First-principles data

LaCoTeO6 (P312, no. 149), temperature: 300 by r²SCAN -> lattice thermal conductivity in its best direction at 300 K by the Boltzmann equation in r2SCAN 9.98 W/(m K), mean lattice thermal conductivity with one isotope of each element at 300 K by the Boltzmann equation in r2SCAN 9.37 W/(m K), share of the heat-carrying phonons' scattering that is by four-phonon collisions at 300 K by the Boltzmann equation in r2SCAN 4.2 %, free path beyond which half of the heat is carried at 300 K by the Boltzmann equation in r2SCAN 28.4 nm, lattice thermal conductivity along a at 300 K by the Boltzmann equation in r2SCAN 9.98 W/(m K), lattice thermal conductivity along b at 300 K by the Boltzmann equation in r2SCAN 9.98 W/(m K)